compound  space group  theory  result
LaAl2Si2  P-3m1  PBEsol  DOS within ~0.2 eV of E_F 0.387 states/eV per atom
HfIr  P4/mmm  LDA  DOS within ~0.2 eV of E_F 0.775 states/eV per atom; average electron speed at the Fermi level 5.043 10⁵ m/s